Crystal & Space group & Case & Method & Result \\
\hline
SnS0.375Se0.625 & Pnma & random alloy & hybrid DFT (HSE06) & band gap to the lowest conduction state at the zone centre (Γ) 1.34 eV; band gap from the valence band maximum to the conduction band edge near k = (0, 0.49, 0.12) 1.40 eV; band gap from the valence band maximum to the conduction band edge near k = (0, 0, 0.16) 1.49 eV \\
Sb2S2.688Se0.312 & Pnma & random alloy & hybrid DFT (HSE06) & bandgap to the lowest conduction state at the zone-edge wave vector (0.5, 0, 0) 2.00 eV; band gap from the valence band maximum to the conduction band edge near k = (0.04, 0.28, 0.01) 2.06 eV \\
ZnIn$_{1.5}$Al$_{0.5}$Te$_4$ & No. 82 & random-alloy phase & hybrid DFT (HSE06) & bandgap to the lowest conduction state at the zone-edge wave vector (0, 0, 1) 2.07 eV; bandgap to the lowest conduction state at the zone-edge wave vector (0.5, 0.5, 0) 2.09 eV \\
Ca$_4$Bi$_{0.467}$Sb$_{1.533}$O & No. 139 & random-alloy phase & hybrid DFT (HSE06) & band gap from the valence band maximum to the conduction band edge near k = (0, 0, 0.48) 1.66 eV \\
Mg$_{0.756}$Zn$_{0.244}$Te & No. 216 & random-alloy phase & hybrid DFT (HSE06) & energy gap E$_g$ (VBM → CB at X) 3.40 eV \\